Calculated properties

Task: estimate the DFT-r2SCAN result for hexagonal lutetium scandium silver silicide (LuScAg$_2$Si$_2$) (P$\bar{6}$m2).
Answer: density 7.32 g/cm³, cohesive energy 4.38 eV/atom and states at Fermi level 0.14 per eV per atom

Q: What does DFT-r2SCAN give for tetragonal potassium magnesium phosphate (KMgPO$_4$) (I$\bar{4}$)?
A: The density is 2.42 g/cm³ and the cohesive energy is 5.15 eV/atom.

Q: What does r²SCAN+U give for cubic manganese hexafluorozirconate?
A: The density is 3.08 g/cm³ and the energy above competing phases is 17 meV/atom.
In experiments on it, the density is 3.177 g/cm³ (cubic, ordered ReO3 type, X-ray density).

Q: What does r²SCAN+rVV10 give for orthorhombic Ac$_4$C$_2$Cl$_5$ (Immm)?
A: The density is 6.24 g/cm³, the energy above competing phases is 3 meV/atom, the cohesive energy is 5.32 eV/atom and the states at Fermi level is 0.18 per eV per atom.

Task: estimate the DFT-PBE result for orthorhombic scandium zirconium aluminum silicide (Sc$_8$Zr$_2$Al$_3$Si$_7$) (Amm2).
Answer: density 3.60 g/cm³, energy above competing phases 37 meV/atom, cohesive energy 5.10 eV/atom and states at Fermi level 0.64 per eV per atom

Q: What does DFT-r2SCAN give for rhombohedral Sr$_3$Sb$_4$O$_{13}$ (R3m)?
A: The density is 5.55 g/cm³, the energy above competing phases is 141 meV/atom and the cohesive energy is 4.70 eV/atom.

Task: estimate the DFT-r2SCAN result for orthorhombic lithium copper vanadium oxide (Li$_2$CuVO$_4$) (Pmn2$_1$).
Answer: density 3.70 g/cm³, energy above competing phases 14 meV/atom and cohesive energy 5.04 eV/atom

Task: estimate the r²SCAN+rVV10 result for Tl2AgI3 (R-3).
Answer: density 7.23 g/cm³, energy above competing phases -8 meV/atom and cohesive energy 2.63 eV/atom